1. NiAu2Zn3 [P4/mmm]: r²SCAN+rVV10 N(E) within ~0.2 eV of E_F 0.325 states/eV per atom
2. Au4Hf [#87], uniaxial strain ∥ [001]: +1%: LDA (VWN) N(E) within ~0.2 eV of E_F 0.291 states/eV per atom
3. Hf2ZrTiN4 [Pmmm]: vdW-DF-cx N(E) within ~0.2 eV of E_F 0.354 states/eV per atom
4. MoW3 [#225]: r²SCAN (remark: doubtful) N(E) within ~0.2 eV of E_F 0.423 states/eV per atom
5. ε-Fe2N-type V2C: LDA N(E) within ~0.2 eV of E_F 0.537 states/eV per atom
6. ScNbGa [P4/nmm]: rev-vdW-DF2 (remark: doubtful: the cell isn't fully relaxed) N(E) within ~0.2 eV of E_F 0.596 states/eV per atom
7. CuAg3 [#139], constrained to the Pd3Cu lattice: LDA N(E) within ~0.2 eV of E_F 0.248 states/eV per atom, average electron speed at the Fermi level 13.07 10⁵ m/s
8. NiAl3 [C2/m], +2% uniaxial strain along [100], other dimensions held: r²SCAN N(E) within ~0.2 eV of E_F 0.457 states/eV per atom, average electron speed at the Fermi level 6.811 10⁵ m/s, strain energy per atom 2.442 meV atom⁻¹, longitudinal stress in uniaxial tension (+) or compression (−) 2.852 GPa
9. ZrNa2As2 [#164]: PBEsol+SOC N(E) within ~0.2 eV of E_F 0.144 states/eV per atom
10. ScSb [#194], pressure: 2 GPa: HSE06 N(E) within ~0.2 eV of E_F 0.149 states/eV per atom
11. CrC [#63]: PBEsol+SOC N(E) within ~0.2 eV of E_F 0.577 states/eV per atom
12. InIrLi2 [#216]: BEEF-vdW N(E) within ~0.2 eV of E_F 0.328 states/eV per atom, average electron speed at the Fermi level 7.619 10⁵ m/s